First-principles data

Al3 Co1 Ni4 (Cmmm, No. 65) | PBEsol (remark: doubtful: the cell and its end members may not have kept one structure) | mixing energy relative to Co5Al3 and Ni5Al3 in the Cmmm structure: 19.97 meV/atom
Al3 Co4 Ni1 (Cmmm, No. 65) | LDA (remark: doubtful: it includes the strain energy of another functional's geometry) | mixing energy relative to Co5Al3 and Ni5Al3 in the Cmmm structure: 3.982 meV/atom